Simulation summary

When Ag substituting for Be in BeBr2 in C2/c (1 in 10) is calculated with PBE+D3(BJ), the net spin magnetisation per cell is 1 μ_B and the largest on-site spin moment is 0.250 μ_B.

When the (110) facet of COZr2 in No. 123 (6.9 Å thick film) is calculated with PBEsol, the workfunction is 2.73 eV.

When the (001) facet of GaInS3 in No. 12 (7.0 Å thick film) is calculated with r2SCAN (remark: doubtful: a label or description may not fit the structure that was computed), the surface energy per unit area is 0.49 J m⁻².

When a sheet of TaS2 is calculated with PBEsol, the workfunction is 6.02 eV.

We ran PBE on Sb substituting for Si (4-fold site) in GeSi5N8 in R-3m (1 in 20) (remark: doubtful) and found that its substitution energy E_sub is 5.69 eV.

When TaWGeSi3 in Amm2 is calculated with SevenNet-l3i5 (machine-learned potential), the Voigt–Reuss–Hill shear modulus is 92.29 GPa and the E_Hill is 240.3 GPa.

When Ca2Ga3Ge3H3Sr in No. 146 is calculated with SevenNet-0+D3(BJ) (machine-learned potential), the volume per atom is 17.5 Å^3/atom.

When a S_Zr⁰ center in zirconium disulfide in No. 164 (-4.5% biaxial strain in the (0001) plane, 27-atom supercell) is calculated with PBE+D3(BJ), the average nearest-neighbor outward relaxation at the defect site is -0.067 Å and the largest host-atom relaxation distance is 0.108 Å.

We ran LDA on a V_Ge⁰ center (5-fold site) in a sheet of ordered GeS0.5Se0.5 (36-atom simulation cell) and found that its workfunction is 4.95 eV.

We ran PBEsol on a B_C center in orthorhombic dimolybdenum carbide (25% B-doped) and found that its cell length a is 4.713 Å, its b-axis lattice constant is 6.029 Å, its c-axis length is 5.221 Å, its average bond length at the dopant site (6 nearest neighbors) is 2.139 Å and its relative change in volume per atom is 1.157 %.

We ran rev-vdW-DF2 on a two-dimensional (2D) nanosheet of PtSSe3Sn in No. 12 (2 monolayers) and found that its electron affinity is 5.21 eV.

When BiSbTe3 in P2/m is calculated with LDA, the min. optical phonon freq. at Γ (imag. as negative) is 41.28 cm-1.

When a Mo_W center (site 2 of 2) in ordered Ta0.5Nb0.5WS4 in No. 1 (substituted fraction x = 1/4) is calculated with GFN1-xTB (tight binding), the DOS near EF (about ±0.4 eV) is 0.604 states/eV per atom.

We ran SCAN on a two-dimensional (2D) nanosheet of niobium diselenide in No. 194 (3 monolayers) and found that its DOS near EF (about ±0.2 eV) is 0.859 states/eV per atom.

When the (111) facet of Cu3Au-type Cu3Pt (6.5 Å thick film) is calculated with PBE, the mean nearest-neighbour distance is 2.602 Å, the vertical distance between the film's topmost and bottommost nuclei is 4.277 Å and the shortest interatomic contact is 2.596 Å.

When ordered Hf0.5Zr0.5Fe2 in No. 187 is calculated with r2SCAN+rVV10, the DOS near EF (about ±0.4 eV) is 0.519 states/eV per atom, the degree of spin polarisation around EF is -1.48 % and the largest on-site spin moment is 2.417 μ_B.

We ran PBEsol on a V_S⁰ center in chalcopyrite silver gallium sulfide (pure-element reservoirs, 32-atom supercell) (remark: doubtful) and found that its formation enthalpy is 2.29 eV.

When SSeSn in No. 74 is calculated with PET-MAD-S 1.6 (machine-learned potential), the volume per atom is 25.3 Å^3/atom.

We ran PBEsol on Pd4Se in No. 114 and found that its DOS near EF (about ±0.2 eV) is 0.456 states/eV per atom.

We ran PBE+D3(BJ) on a Br_i⁰ center in CdCl2-type cadmium bromide (36-atom simulation cell) and found that its net spin magnetisation per cell is 1 μ_B and its largest on-site spin moment is 0.357 μ_B.

We ran HSE06@PBE on the (110) surface of zinc-blende GaP in F-43m (9.6 Å film) and found that its electron affinity is 4.17 eV. Experimentally, the (110) surface of GaP (F-43m) has an electron affinity of 3.45 eV (single crystal, (110) face, cleaved surface, approximate preliminary value, photoemission).

When a two-dimensional (2D) nanosheet of ordered Hf0.5Zr0.5STe in No. 6 (2 monolayers) is calculated with PBE+D3(BJ), the DOS near EF (about ±0.2 eV) is 0.200 states/eV per atom.

We ran PBE+D3 on the (110) facet of Cl3Cs2Li in No. 63 (12.6 Å thick film) and found that its calculated direct band gap is 4.320 eV.

We ran LDA on a V_Si⁰ center in ordered Si0.5Ge0.5 in No. 45 (32-atom simulation cell) and found that its DOS near EF (about ±0.4 eV) is 0.210 states/eV per atom.

When the (010) facet of Cd2Te3Zn in No. 44 (13.5 Å thick film) is calculated with HSE06@PBE, the calculated direct band gap is 2.063 eV.

We ran PBEsol on a Fe_W center in Co4NbW in No. 216 (substituted fraction x = 1/4) and found that its cell length a is 6.586 Å, its average bond length at the dopant site (16 nearest neighbors) is 2.743 Å and its relative change in volume per atom is -0.666 %.

When 2H-tin disulfide is calculated with HSE06, the calculated bandgap energy is 2.32 eV. When it is measured, the band gap is 2.17 eV.

We ran AM05 on the (001) surface of W2MoSi6 in C222 (6.6 Å film) (remark: doubtful: it includes the strain energy of another functional's geometry) and found that its surface energy per unit area is 2.46 J m⁻².

When the (111) facet of fluorite-type cobalt disilicide in No. 225 (9.3 Å thick film) is calculated with PBE, the DOS near EF (about ±0.2 eV) is 0.715 states/eV per atom.

We ran r2SCAN+D3(BJ) on a two-dimensional (2D) nanosheet of tin(IV) fluoride in No. 139 (2 monolayers) and found that its mean nearest-neighbour distance is 1.950 Å.

We ran PET-OMat-S (machine-learned potential) on the (10-10) facet of wurtzite zinc oxide (8.5 Å thick film) and found that its surface energy per unit area is 0.86 J m⁻².

When In3AlO6 in R3 is calculated with PBE+D3(BJ), the volume per atom is 11.7 Å^3/atom.